Simulation summary

compound	symmetry	case	theory	remark	result
monoclinic Cd3Zn8	No. 12	-	PBEsol	-	DOS near EF (about ±0.4 eV) 0.285 states/eV per atom
trigonal VMo2Si3C6	No. 156	+3% uniaxial deformation along [1-100]	HSE06	-	DOS near EF (about ±0.4 eV) 0.197 states/eV per atom
tetragonal Zr4Mn2Ir4NiPtAl4	No. 121	-	AM05	-	DOS near EF (about ±0.4 eV) 0.522 states/eV per atom
monoclinic Cd6STe5	No. 12	-	r²SCAN	-	DOS near EF (about ±0.4 eV) 0.319 states/eV per atom
trigonal TaSn4S6Se4	No. 156	-	rev-vdW-DF2	-	DOS near EF (about ±0.4 eV) 0.204 states/eV per atom
trigonal In2Al4N3P3	No. 156	-	N12	-	DOS near EF (about ±0.4 eV) 0.048 states/eV per atom
trigonal Zr2Pt3S3Se7	No. 156	-	TM	-	DOS near EF (about ±0.4 eV) 0.145 states/eV per atom
monoclinic MoSbO5	No. 15	at p = 4 GPa	MS-PBEl	-	DOS near EF (about ±0.4 eV) 0.151 states/eV per atom
rhombohedral SrCa3Hf4Sb8	No. 166	-	HSE06	-	DOS near EF (about ±0.4 eV) 0.158 states/eV per atom
monoclinic In4GaAlN3As3	No. 8	at p = 5 GPa	r²SCAN	-	DOS near EF (about ±0.4 eV) 0.137 states/eV per atom
trigonal Ga5Sb3N7As	No. 156	-	r²SCAN+rVV10	-	DOS near EF (about ±0.4 eV) 0.297 states/eV per atom
BaPtBiO6	P-31m	-	TM	doubtful: the average over energy may be far from the value at the Fermi level itself, and can even change the other way	DOS near EF (about ±0.4 eV) 0.333 states/eV per atom
trigonal PtSn2Nb2S10	No. 164	at p = 2 GPa	r²SCAN+D3(BJ)	-	DOS near EF (about ±0.4 eV) 0.254 states/eV per atom
orthorhombic Mg6Zr3Sc5	No. 38	Amm2 ordered phase, 50% dissimilar pairs	PBEsol	-	DOS near EF (about ±0.4 eV) 0.863 states/eV per atom; E − E(Amm2 order, 62% unlike pairs) -1.657 meV/atom
orthorhombic AgSbTe	No. 62	-	PBEsol	-	DOS near EF (about ±0.4 eV) 0.159 states/eV per atom; arithmetic mean of the Voigt and Reuss shear moduli 10.45 GPa; Hill-averaged Young's modulus 28.94 GPa; ν_VRH 0.384; longitudinal wave speed cL in a polycrystal 2.999 km s⁻¹; transverse sound velocity vt of the polycrystalline aggregate 1.301 km s⁻¹
trigonal Ga3B5N5As3	No. 156	-	LDA	-	DOS near EF (about ±0.4 eV) 0.277 states/eV per atom
trigonal Nb2Ti3S2Se8	No. 156	-	LDA	-	DOS near EF (about ±0.4 eV) 0.444 states/eV per atom
tetragonal V2Ru4ZnSi	No. 129	biaxially strained by +3% in the (100) plane	SG4	-	DOS near EF (about ±0.4 eV) 0.390 states/eV per atom
Fe3Cu	Fm-3m	-	PBEsol	-	DOS near EF (about ±0.4 eV) 0.983 states/eV per atom; spin polarization near EF -35.14 %; maximum site-projected spin moment 2.508 Bohr magnetons
trigonal MgCu5S3Te3	No. 156	-	PBEsol	-	DOS near EF (about ±0.4 eV) 0.651 states/eV per atom
orthorhombic Ta6CN5	No. 38	-	optPBE-vdW	-	DOS near EF (about ±0.4 eV) 0.134 states/eV per atom
orthorhombic Co6Ni2AgAl6	No. 69	-	LDA	-	DOS near EF (about ±0.4 eV) 0.780 states/eV per atom; spin polarization near EF -39.55 %; maximum site-projected spin moment 1.098 Bohr magnetons
tetragonal LaZn2Si2N	No. 123	-	r²SCAN	-	DOS near EF (about ±0.4 eV) 0.400 states/eV per atom
Al2P4N3As3	Amm2	on the lattice of Al2B4N3As3	LDA	-	DOS near EF (about ±0.4 eV) 0.292 states/eV per atom